First-principles data

| Compound | Symmetry | Case | expt. | Method | Remark | Conduction band minimum below the vacuum level [eV] |
|---|---|---|---|---|---|---|
| InSnCrF6 | P3 | two-dimensional structure, 2-layer-thick film | - | r2SCAN+rVV10 | doubtful | 6.8 |
| HfGeO4 | P-421m | (100) surface, 9.2 Å film | - | rSCAN | - | 4.0 |
| (1 0 0) In2GaP2As surface | I-4m2 | t_film = 6.1 Å | - | LDA | - | 4.9 |
| (11-20) Y2CF2 surface | P-3m1 | t_film = 5.4 Å | - | WC | - | 1.9 |
| GdVO4 | - | (100) film, about 7 Å thick, with S for the outermost O | - | PBEsol | - | 4.8 |
| CuInS2 | Pnma | (110) surface, 9.2 Å film | CuInS2 (chalcopyrite, I-42d): electron affinity 4.04 eV | N12 | - | 4.6 |
| NiSiSe | - | film with its surfaces parallel to the (100) planes, around 8 Å in thickness | - | HISS+SOC | - | 4.7 |
| Ba5SnS6 | C2/m | (010) surface, 6.6 Å film | - | r2SCAN | - | 1.8 |
| (0 0 1) FrGaS2 surface | C2/c | t_film = 8.2 Å | - | TASK | - | 1.2 |
| (11-20) ZnInAsSe surface | R3m | t_film = 16.7 Å | - | r2SCAN+SOC | - | 4.2 |
| Ag2PdO2 | C2/m | (110) surface, 5.6 Å film | - | r2SCAN | - | 5.3 |
| (0 1 0) Pb3Zn2S5 surface | C2/m | t_film = 8.2 Å | - | rev-vdW-DF2 | - | 3.7 |
| (0 0 1) CsAuSe3 surface | C2/c | t_film = 7.1 Å | - | r2SCAN | - | 3.3 |
| Hf2ZrSe6 | - | two-dimensional structure | - | LDA | - | 5.3 |
| NaLiTe | P4/nmm | (100) surface, 6.7 Å film | - | rMS-RPBEl | - | 2.4 |
| (1 0 0) RbK2H2F surface | I4/mmm | t_film = 7.9 Å | - | PBEsol | - | 0.9 |
| Ag3MnF7 | - | film with its surfaces parallel to the (010) planes, with a thickness of about 11 Å, orientation given in the ordered crystal's own axes | - | vdW-DF2 | - | 5.5 |
| (1 0 1) scheelite-type CaMoO4 surface | - | t_film = 4.7 Å | - | HISS | - | 2.1 |
| (11-20) KScSe2 surface | R3m | t_film = 17.7 Å | - | HSE06 | - | 2.4 |
| BaLaS2F | P4/nmm | (100) surface, 4.2 Å film | - | r2SCAN+SOC | - | 3.0 |
| (11-20) Mg2Cd3S3Te2 surface | R3m | t_film = 4.3 Å | - | r2SCAN+D3(BJ) | - | 3.3 |
| ordered Hf0.5Ti0.5Se2 | C2/m | two-dimensional structure, 2-layer-thick film | - | r2SCAN+D3(BJ) | - | 5.4 |
| (1 1 0) Bi2Ge2O7 surface | C2/m | t_film = 11.3 Å | - | LDA | - | 4.2 |
| SrS3 | - | film with its surfaces parallel to the (100) planes, around 13 angstroms thick, outermost sulfur swapped out for selenium | - | sX-LDA | - | 4.1 |